Simulation summary

We ran r2SCAN+rVV10 on the band of the Si-H stretch of SiH bonded to three Si (the lower in wavenumber of 2 such; 2 modes per cell) at the reacting site after the step Si-H* + Hf(NEtMe)4 → Si-Hf(NEtMe)3* + HNEtMe on Si(111), with one H on each top Si atom (1.2 nm² cell) (remark: the product may have lower forms) and found that its lowest harmonic normal-mode frequency within the band is 2113 1/cm and its highest harmonic normal-mode frequency within the band is 2122 1/cm.
We ran r2SCAN+rVV10 on α-cristobalite SiO2(101) with 4.9 × 10^14 cm⁻² single silanols, after adsorbing 3.7 × 10^14 cm⁻² HF (1.63 nm^2 surface supercell) and found that its broken backbonds per supercell is 0.0.
We ran DFT-HSE06 on interstitial H near the interfaces of the ZrO2/SiO2 stack on Si(001) (interface 1 (upper (001) face of Si, against SiO2), 6.5 Å deep in Si, 2 bonded Si neighbours when charged +1, 1 when charged -1) (remark: one site in one model; a metastable level; this method missed its lab check; includes rebonding) and found that its ε_vert(-1→0) − E_V(Si) is 0.32 eV, its E(q = 0, geometry of q = -1) − E(q = 0, relaxed geometry) is 0.36 eV and its mass-weighted distortion ΔQ (0/-1) is 5.0 amu^½ Å.
We ran ωB97M-V//ωB97X-D3(BJ) on the gas-phase fragmentation of SnH2(NH3)⁺ to H⁺ and neutral SnH(NH3) (remark: not checked against measurements) and found that its 0 K dissociation energy is 8.94 eV.